{"compound": "YbP5", "space_group": "P2_1/m, no. 11", "method": "r2SCAN meta-GGA", "remark": "metallic, and in good metals electrons carry most of the heat", "bulk over shear modulus": 1.43, "longitudinal sound speed [km/s]": 4.70, "transverse sound speed [km/s]": 2.83, "mean sound speed [km/s]": 3.13, "Debye temperature [K]": 342, "minimum lattice thermal conductivity [W/(m K)]": 0.78}
{"compound": "Mn2Se3S", "space_group": "P-3m1, no. 164", "method": "r2SCAN+rVV10", "remark": "metallic, and in good metals electrons carry most of the heat", "bulk over shear modulus": 1.77, "longitudinal sound speed [km/s]": 3.50, "transverse sound speed [km/s]": 1.99, "mean sound speed [km/s]": 2.21, "Debye temperature [K]": 242, "minimum lattice thermal conductivity [W/(m K)]": 0.56}
{"compound": "La2MgZn4Ga3", "space_group": "P-4m2", "method": "r2SCAN meta-GGA", "remark": "metallic, and in good metals electrons carry most of the heat", "bulk over shear modulus": 1.47, "longitudinal sound speed [km/s]": 4.66, "transverse sound speed [km/s]": 2.78, "mean sound speed [km/s]": 3.08, "Debye temperature [K]": 337, "minimum lattice thermal conductivity [W/(m K)]": 0.77}
{"compound": "AgB2S4O16", "space_group": "P-1", "method": "r2SCAN meta-GGA", "bulk over shear modulus": 1.96, "longitudinal sound speed [km/s]": 3.81, "transverse sound speed [km/s]": 2.10, "mean sound speed [km/s]": 2.34, "Debye temperature [K]": 297, "minimum lattice thermal conductivity [W/(m K)]": 0.81}
{"compound": "Ba2DyBiO6", "space_group": "Fm-3m, no. 225", "method": "r2SCAN meta-GGA", "bulk over shear modulus": 1.70, "longitudinal sound speed [km/s]": 5.50, "transverse sound speed [km/s]": 3.16, "mean sound speed [km/s]": 3.51, "Debye temperature [K]": 415, "minimum lattice thermal conductivity [W/(m K)]": 1.0}
{"compound": "C3H16N6O2S3", "space_group": "C2/c", "method": "r2SCAN+rVV10", "bulk over shear modulus": 2.32, "longitudinal sound speed [km/s]": 4.24, "transverse sound speed [km/s]": 2.22, "mean sound speed [km/s]": 2.48, "Debye temperature [K]": 350, "minimum lattice thermal conductivity [W/(m K)]": 1.1}
{"compound": "ZrRu3Al2", "space_group": "P4/mmm", "method": "r2SCAN meta-GGA", "remark": "metallic, and in good metals electrons carry most of the heat", "bulk over shear modulus": 2.15, "longitudinal sound speed [km/s]": 6.28, "transverse sound speed [km/s]": 3.37, "mean sound speed [km/s]": 3.76, "Debye temperature [K]": 457, "minimum lattice thermal conductivity [W/(m K)]": 1.2}
{"compound": "Ga2BiAs", "space_group": "R3m, no. 160", "method": "r2SCAN+rVV10", "remark": "metallic, and in good metals electrons carry most of the heat", "bulk over shear modulus": 1.80, "longitudinal sound speed [km/s]": 3.84, "transverse sound speed [km/s]": 2.17, "mean sound speed [km/s]": 2.42, "Debye temperature [K]": 240, "minimum lattice thermal conductivity [W/(m K)]": 0.51}
{"compound": "LaSc7", "space_group": "Fm-3m, no. 225", "method": "r2SCAN meta-GGA", "remark": "metallic, and in good metals electrons carry most of the heat", "bulk over shear modulus": 1.76, "longitudinal sound speed [km/s]": 4.82, "transverse sound speed [km/s]": 2.74, "mean sound speed [km/s]": 3.05, "Debye temperature [K]": 305, "minimum lattice thermal conductivity [W/(m K)]": 0.65}
{"compound": "CaAg5F8", "space_group": "I-4, no. 82", "method": "r2SCAN meta-GGA", "bulk over shear modulus": 6.56, "longitudinal sound speed [km/s]": 3.29, "transverse sound speed [km/s]": 1.17, "mean sound speed [km/s]": 1.33, "Debye temperature [K]": 166, "minimum lattice thermal conductivity [W/(m K)]": 0.55}
{"compound": "ZrNiGa5", "space_group": "P4/mmm", "method": "r2SCAN meta-GGA", "remark": "metallic, and in good metals electrons carry most of the heat", "bulk over shear modulus": 2.51, "longitudinal sound speed [km/s]": 4.80, "transverse sound speed [km/s]": 2.45, "mean sound speed [km/s]": 2.75, "Debye temperature [K]": 324, "minimum lattice thermal conductivity [W/(m K)]": 0.85}
{"compound": "YScW2C3", "space_group": "Cm, no. 8", "method": "r2SCAN meta-GGA", "remark": "metallic, and in good metals electrons carry most of the heat", "bulk over shear modulus": 1.52, "longitudinal sound speed [km/s]": 6.10, "transverse sound speed [km/s]": 3.61, "mean sound speed [km/s]": 4.00, "Debye temperature [K]": 495, "minimum lattice thermal conductivity [W/(m K)]": 1.3}
{"compound": "Ba2SrPd9", "space_group": "R-3m", "method": "r2SCAN meta-GGA", "remark": "metallic, and in good metals electrons carry most of the heat", "bulk over shear modulus": 3.07, "longitudinal sound speed [km/s]": 3.88, "transverse sound speed [km/s]": 1.85, "mean sound speed [km/s]": 2.08, "Debye temperature [K]": 228, "minimum lattice thermal conductivity [W/(m K)]": 0.57}
{"compound": "Th2FeB10", "space_group": "Pbam, no. 55", "method": "r2SCAN meta-GGA", "remark": "metallic, and in good metals electrons carry most of the heat", "bulk over shear modulus": 1.25, "longitudinal sound speed [km/s]": 7.52, "transverse sound speed [km/s]": 4.68, "mean sound speed [km/s]": 5.16, "Debye temperature [K]": 709, "minimum lattice thermal conductivity [W/(m K)]": 2.0}
{"compound": "PdAu2Zn4", "space_group": "Cmmm, no. 65", "method": "r2SCAN meta-GGA", "remark": "metallic, and in good metals electrons carry most of the heat", "bulk over shear modulus": 3.76, "longitudinal sound speed [km/s]": 3.83, "transverse sound speed [km/s]": 1.70, "mean sound speed [km/s]": 1.92, "Debye temperature [K]": 225, "minimum lattice thermal conductivity [W/(m K)]": 0.63}
{"compound": "FeRh6Al", "space_group": "C2/m, no. 12", "method": "r2SCAN meta-GGA", "remark": "metallic, and in good metals electrons carry most of the heat", "bulk over shear modulus": 2.18, "longitudinal sound speed [km/s]": 6.04, "transverse sound speed [km/s]": 3.22, "mean sound speed [km/s]": 3.60, "Debye temperature [K]": 449, "minimum lattice thermal conductivity [W/(m K)]": 1.2}